Calculated properties

DFT-HSE06 predicts that the vacancy-hydrogen pair (Vac_{N}–Hᵢ) in α-GaN (charge +1, spin 1/2, about Cs symmetry, nucleus: Ga with 4 N at 1.94 to 1.95 Å, 3.12 Å from the atom with the most spin, mean of 2 alike) (remark: this charge is never the stable one; the isotropic part lacks core polarization) has an isotropic ⁶⁹Ga hyperfine coupling a of 49.2 MHz and an axial ⁶⁹Ga hyperfine coupling b (A∥ = a + 2b) of 2.81 MHz.
DFT-HSE06 predicts that a vacancy of Ga in beta-Ga2O3 in C2/m (charge +1, spin 1, on the Ga site with 4 O at a mean 1.84 Å, about C1 symmetry, nucleus: Ga with 5 O at 1.88 to 2.05 Å, part of the defect, 3.5 Å from the atom with the most spin) (remark: a lower, rearranged state exists; the state is in doubt; the isotropic part lacks core polarization) has an isotropic ⁶⁹Ga hyperfine coupling a of -2.98 MHz and an axial ⁶⁹Ga hyperfine coupling b (A∥ = a + 2b) of 0.39 MHz.